Crystal & Case & Functional & Remark & Result \\
\hline
diamond (C) & silicon-boron pair ($\mathrm{Si_{C}}$–$\mathrm{B_{C}}$), charge 0, spin 1/2, about C3v symmetry, nucleus: Si with 3 C at 1.73 Å and 1 B at 1.83 Å, part of the defect, 1.83 Å from the atom with the most spin & r2SCAN on HSE06 geometries & - & ∫(ρ↑ − ρ↓) dV over the atom's Voronoi cell 0.173 electrons \\
post-reaction complex of the ligand exchange Ga(C$_{2}$H$_{5}$)(CH$_{3}$)$_{2}$ + Zn(C$_{2}$H$_{5}$)$_{2}$ → Ga(C$_{2}$H$_{5}$)$_{2}$(CH$_{3}$) + Zn(C$_{2}$H$_{5}$)(CH$_{3}$) in the gas phase & calculated as a singlet & ωB97X-D3(BJ) & - & Ga–C distance (bond broken in the reaction) 2.57 angstrom; Mayer bond order for the gallium–carbon bond that undergoes cleavage in the reaction 0.15; Zn–C distance (bond broken in the reaction) 2.82 angstrom; Mayer bond order for the zinc–carbon bond that undergoes cleavage in the reaction 0.06; Ga-C bond distance (bond that forms during the reaction) 2.01 angstrom; Mayer bond order of the new Ga–C bond made by the reaction 0.93 \\
O-terminated TiN(111) (1 ML of O on the sites of the next N layer, with H on one third of the O atoms) & C atom (in C12H35HfN4; bonded to 3 H and N; one of 4 alike) of reacted Hf(NEtMe)4 (turned into C12H35HfN4 (with H3 from the slab, on O)), 0.62 nm⁻² coverage & r2SCAN ΔSCF on r2SCAN+rVV10 geometries & not checked against measurements; an idealized termination; other products may be lower; the hole is probably overscreened in this small cell & core-level C 1s binding-energy shift (relative to C bonded to 3 H and N in gaseous Hf(NEtMe)4, a mean over 4 such atoms, after adding the adsorbate-free surface's work function) -0.26 eV; final-state (screening) part of the C 1s shift (relative to C bonded to 3 H and N in gaseous Hf(NEtMe)4, a mean over 4 such atoms, after adding the adsorbate-free surface's work function) -1.51 eV \\
non-crystalline In-Zn oxide of metal composition In:Zn = 2:1 & O atom (neighbours In at 2.04 Å (which has 6 O), In at 2.08 Å (5 O), In at 2.23 Å (3 O); 2.43 Å from the defect) at an O vacancy with one H 2.8 Å away (charge -1; as H on metal; the missing O was bonded to 3 In; the metals nearest to the vacant site are In at 1.4 Å, Zn at 2.0 Å, Zn at 2.4 Å, In at 2.5 Å and Zn at 3.2 Å) & HSE06 on r2SCAN geometries & such values missed their lab check; a learned potential made the glass; the structure isn't a minimum in HSE06; it may ionize in a larger cell; metals trap two of the electrons, and in HSE06 such forms are almost never as stable as charge +1 & ¹⁷O NMR quadrupolar coupling parameter C_Q 4.16 MHz; EFG asymmetry parameter η 0.11 \\